clean W(110), methoxo(methyl)bis(methylcyclopentadienyl)hafnium adsorbed on a full inhibitor layer of butanethiol (bound by BuSH → C4H9S* + ½ H2; 6.1 per nm²), supercell area 1.48 nm², p_gas = 10 Pa | transition-state theory on optB88-vdW//r2SCAN+rVV10 (remark: not checked against measurements; with estimated vibrations) | log10 of the equilibrium fractional coverage by the intact molecule, ignoring reactions (250 °C) -8.4
clean TiN(100) surface, bis(ethylcyclopentadienyl)ruthenium adsorbed on a full inhibitor layer of p-toluidine (bound by toluidine → C7H8N* + ½ H2; 5.6 per nm²), supercell area 1.78 nm², p_gas = 10 Pa | transition-state theory on rev-vdW-DF2//r2SCAN+rVV10 (remark: not checked against measurements; with estimated vibrations) | log10 of the equilibrium fractional coverage by the intact molecule, ignoring reactions (250 °C) -10.3
amorphous HfO2 with 6.7 OH per nm², ZrCl4 adsorbed on a full inhibitor layer of (dimethylamino)trimethylsilane (bound by SiMe3(NMe2) + H* → SiC3H9* + C2H7N; 2.5 per nm²), less one molecule per cell,, 1.19 nm² cell, gas at 10 Pa | transition-state theory on optB88-vdW//r2SCAN+rVV10 (remark: not checked against measurements; one patch of a glass that a learned potential made; with estimated vibrations) | log10 of the equilibrium fractional coverage by the intact molecule, ignoring reactions (250 °C) 0.0
bare Cu(111), RuO4 adsorbed on a full inhibitor layer of butyltrihydroxysilane (bound by Si(nBu)(OH)3 → SiC4H11O3* + ½ H2; 5.4 per nm²), less one molecule per cell,, 1.48 nm² cell, gas at 10 Pa | transition-state theory on rev-vdW-DF2//r2SCAN+rVV10 (remark: not checked against measurements; it binds more strongly between the inhibitors; the reference layer relaxed to a lower form; with estimated vibrations) | log10 of the equilibrium fractional coverage by the intact molecule, ignoring reactions (250 °C) -4.5